Computed values

compound; symmetry; case; theory; computed band gap [eV]
intermetallic Y3CuZn2; No. 123; -; BEEF-vdW; 0.00
Sr2NiCu3Si2 (strontium nickel copper silicide); No. 156; (11-20) surface, d_slab = 10.2 Å; HSE03; 0.00